DFT results

| Formula | Symmetry | Theory | θCW [K] |
|---|---|---|---|
| V6CrSn intermetallic | Pm-3 | r2SCAN | 178 |